First-principles data

MnCr2TaO8 in Cmmm
functional: PBEsol+DMFT
remark: not the ground state
largest lasting magnetic moment of any d shell in the paramagnetic regime: 2.845 Bohr magnetons
largest instantaneous d-shell moment m_inst: 3.047 Bohr magnetons

(100)-oriented RhCu5 surface in No. 65, film thickness 7.3 Å
functional: PET-MAD-S 1.6 (machine-learned potential)
surface energy σ: 1.91 J/m^2

cubic aluminum nitride in No. 216, Co at the Al position, 6.25% Co substitution
functional: BEEF-vdW
remark: doubtful
theoretical max. energy gap near E_F: 1.448 eV
experiment: undoped AlN (zinc blende, F-43m): band gap = 5.34 eV (indirect)

HfTaC2 in No. 166, neutral Hf-site vacancy, supercell of 28 atoms
functional: TPSS
DOS near E_F (about ±0.4 eV): 0.208 states/eV per atom